First-principles data

When Li7Hf14N18 (space group P-3, trigonal) is calculated with r2SCAN meta-GGA, the energy of formation is -1.59 eV per atom.
We ran DFT (PBEsol) on the (310) face of Y4GaThS4 (space group I4/m, tetragonal) and found that its surface energy is 0.79 J/m².
When ordered Hg0.75Cd0.25Te (space group P-43m, cubic) is calculated with r²SCAN+rVV10, the shear modulus is 13 GPa and the Young's modulus is 36 GPa.
We ran r2SCAN meta-GGA on the (001) face of NiAuPb3 (space group P21/m, monoclinic) (slab: large) and found that its adsorption energy of H by r2SCAN is 0.21 eV, its adsorption energy of CO by r2SCAN is -0.35 eV and its adsorption energy of H less that of CO by r2SCAN is 0.56 eV.